First-principles data

formula & symmetry & system & theory & remark & result \\
\hline
Li adatom on freestanding h-BN monolayer with one B vacancy and 3 O substituents on its rim & - & - & rev-vdW-DF2 on r2SCAN+rVV10 geometries & the same calculation in r2SCAN+rVV10 missed its lab check & E_ads at the most favorable site, referenced to the isolated atom, positive for binding 1.14 eV; saddle-point energy for passing through, measured from the free-atom limit -0.29 eV; most favourable site energy, adatom on the perfect sheet taken as zero -0.97 eV; transition-state energy for passing through the sheet, relative to an adatom on the pristine sheet -0.12 eV \\
gas-phase proton-transfer reaction AlH(CH3)2 + HCl → AlH(CH3)Cl + CH4 & - & - & ωB97X-D3(BJ) & - & Δ‡S at 298 K and 1 bar (singlet PES, referenced to separated reactants) -140.3 J/(mol K); ZPVE term in the enthalpy barrier for the singlet channel with respect to infinitely separated reactants 3.5 kJ/mol \\
4H-SiC(11-20) covered with H & - & reaction SiCl2(g) + H* → SiHCl2* (insertion in a surface bond) at a surface Si atom, 1.07 nm² surface cell & rev-vdW-DF2//r2SCAN+rVV10 & not checked against measurements & activation energy with respect to the adsorbed reactant 0.90 eV; apparent barrier referenced to separated reactants 0.36 eV; reverse activation energy 1.74 eV; max(E_j − E_i) over all states i and later states j of the reaction path 0.90 eV \\
monoclinic HfO2(010) between TiN(001) electrodes & - & O atom (bonded to 3 Hf at 2.07 to 2.16 Å; 2.0 Å from the defect's centre; 3.6 Å into the monoclinic HfO2(010) from the electrode's outer plane) at an O vacancy (2.0 Å into the monoclinic HfO2(010) from the electrode's outer plane) in a stack & r2SCAN ΔSCF & atoms' shifts narrowly missed their lab check; one small model of the interface; the stack has a lower, rebuilt form; the oxide's binding energies are probably too high & E_B(O 1s) relative to E_F, calibrated to one measured peak 531.02 eV \\
fragmentation CH3NH(a) → CH3(a) + NH(a) on (210)-oriented TiSi with silicon termination (axis convention b < c < a) & - & - & RPBE//rev-vdW-DF2 & - & E_a from the adsorbed reactant 1.57 eV \\
InGaZnO4 quenched into the amorphous state at 270 K ps⁻¹ & - & O atom (bonded to 2 In and 1 Ga; 2.94 Å from the defect) at interstitial H (charge +1; as a hydroxyl; nearest metals Ga at 2.3 Å, Ga at 2.5 Å, In at 3.2 Å, Ga at 3.4 Å and In at 3.5 Å) & DFT (r2SCAN) & not checked against measurements; a learned potential made the glass; includes a lasting rearrangement of the glass; without the cell's charged background, about 0.2 eV higher per unit of positive charge; with the core hole its sign may differ & initial-state O 1s core-level shift (CLS) from the mean O binding energy in the defect-free film -0.08 eV; O 1s BE shift (initial state only, same atom, defective minus pristine) 0.02 eV \\
(101) surface of α-cristobalite SiO2 with 4.9 NH2 groups per nm² & - & band of the antisymmetric C-H stretch of CH3 bonded to Si (6 modes per cell) at the reacting site after the step N-H* + SiMe3(NMe2) → N-SiMe3* + HNMe2, cell area 1.6 nm² & DFT (PBEsol) & one of several forms of this termination; the product may have lower forms & d_avg of the bonds involved in the stretching mode 1.104 Å \\
Cu_Ni substitutional defect 3.8 Å beneath the Ni-terminated (100) surface of δ-Ni2Si & - & axis convention b < a < c & BEEF-vdW on rescaled rev-vdW-DF2 geometries & the same calculation in rev-vdW-DF2 missed its lab check on pure metals; the clean slab may be magnetic & substitution energy of Cu for Ni relative to solid Cu and ferromagnetic bulk Ni 0.85 eV \\
hydroxylated m-ZrO2(-111) slab carrying 4.5 bridging OH per nm² & - & reaction O-H* + HfCl4 → O-HfCl3* + HCl at a full inhibitor layer of acetylacetone (enol) (bound by Hacac + OH* → C5H7O2* + H2O; 3.0 per nm²), less one molecule per cell,, 1.33 nm² supercell & r2SCAN+rVV10 & the reference layer relaxed to a lower form & QTAIM charge of the reacting O atom at the transition state -1.33 e; QTAIM charge of the reacting H atom at the transition state 0.61 e; QTAIM charge of the reacting Hf atom at the transition state 2.59 e; QTAIM charge of the reacting Cl atom at the transition state -0.74 e \\
bare anatase TiO2(101) & - & C atom (in C6H18HfN3; bonded to 3 H and N; one of 6 alike) of the adsorbed product of the step Hf(NMe2)4 → Hf(NMe2)3* + NMe2*, coverage 0.86 per nm² & PBEsol ΔSCF on r2SCAN+rVV10 geometries & its lab check passed, but had no case like this; the product may have lower forms & C 1s BE (vs. E_vac of the adsorbate-free surface, one-point calibration to experiment) 290.67 eV \\
amorphous WO3 slab with a surface OH density of 4.1 per nm², modeling the native oxide on tungsten & - & tetrakis(dimethylamido)hafnium adsorbed on a full inhibitor layer of (dimethylamino)trimethylsilane (bound by SiMe3(NMe2) + H* → SiC3H9* + C2H7N; 2.7 per nm²), less one molecule per cell,, surface cell area 1.46 nm², p = 10 Pa & transition-state theory on rev-vdW-DF2//r2SCAN+rVV10 & not checked against measurements; one patch of a glass that a learned potential made; with estimated vibrations & log10 of the equilibrium fractional coverage by the intact molecule at 250 °C, ignoring reactions -9.8 \\
polar orthorhombic HfO2 & Pca2_1, orthorhombic & Mo at an interstitial site, chemical potentials referenced to the elemental phases & hybrid DFT (HSE06) & a lower state may be missing; an unsure finite-size correction; a hybrid suits this metal reservoir poorly; not checked against measurements & defect formation energy ΔH_D,q (q = +6, E_F = E_V) -7.92 eV \\
single I_Si defect 5.3 Å beneath the Si-terminated ZrSi2(021) surface & - & axes c < a < b & BEEF-vdW on rescaled rev-vdW-DF2 geometries & the same calculation in rev-vdW-DF2 missed its lab check on pure metals & energy to replace one silicon atom with iodine, referred to gaseous HI less half a molecule of H2 and to solid silicon 2.28 eV \\
Ti at the Σ7 (21-30)[0001] symmetric tilt grain boundary in hcp Ru & - & 1.64 solute atoms per nm² & RPBE & the same calculation in r2SCAN missed its lab check & impurity segregation energy at its preferred segregation site, relative to its preferred site in bulk ruthenium (negative if bound) -0.94 eV \\
interstitial H near the Si(001)/Si4O5N2 interface & - & interface 1, 5.5 Å deep in Si, 2 bonded Si neighbours when charged +1, 1 when charged -1 & hybrid DFT (HSE06) & one site in one model & total spin moment in charge state 0 1 μB; nearest-neighbour distance of the H atom (H–Si), q = 0 1.632 Å; IAO atomic charge of H for the defect in charge state 0 -0.10 e; max. Hirshfeld spin per atom (Si, q = 0) 0.22 μB \\
non-crystalline In-Ga oxide of metal composition In:Ga = 1:1 & - & O atom (bonded to 1 In and 2 Ga at 1.86 to 2.19 Å), pristine, quenched model 1 & DFT (r2SCAN) & such values missed their lab check; a learned potential made the glass & C_Q (e²qQ/h) of ¹⁷O 5.18 MHz; η (EFG) 0.32 \\